DFT results

Compound; Theory; Remark; Standard deviation across sites of the occupied Kohn–Sham defect state energy, in the 0 charge state [eV]
oxygen vacancy, low-density amorphous InGaZnO4, 5.53 g/cc; DD-PBE0; "a learned potential made the glass; may be too deep; leaves out levels buried in the valence band; some of its traps are shallow in r2SCAN, and may ionise in a larger cell"; 0.39